DFT results

r2SCAN+rVV10 run on K2TiPo3 (#15) finished: Ti quadrupolar coupling constant CQ (absolute value) = 6.35 MHz, highest Ti NQR frequency = 1.36 MHz
r2SCAN+U+rVV10 run on MnBr2·2H2O (#12) finished: O quadrupolar coupling constant CQ (absolute value) = 9.92 MHz, highest O NQR frequency = 2.80 MHz, principal EFG component Vzz at the H site = 3.82 ×10²¹ V/m², H quadrupolar asymmetry parameter ηQ = 0.14, H quadrupolar coupling constant CQ (absolute value) = 0.264 MHz, highest H NQR frequency = 0.207 MHz
r2SCAN run on LaPtZnAl2 (P4/nmm) finished: Zn quadrupolar coupling constant CQ (absolute value) = 14.0 MHz, highest Zn NQR frequency = 4.20 MHz
r2SCAN run on ScMo2Mn9 (C2) finished: Mo quadrupolar coupling constant CQ (absolute value) = 1.51 MHz, highest Mo NQR frequency = 0.412 MHz